Calculated properties

## dissociation of adsorbed SiCl$_2$OCH$_3$ into SiClOCH$_3$* and Cl* on Si-terminated NbSi$_2$(10-12)
rev-vdW-DF2 results
remark: the surface itself rearranges
length of the breaking Si-Cl bond in the transition state: 2.53 Å
modulus of the imaginary harmonic frequency of the transition structure on a rigid slab: 60 cm-1
q$_{Bader}$(ads) at the TS: -0.81 e
ΔZPE‡ (forward): 0.00 eV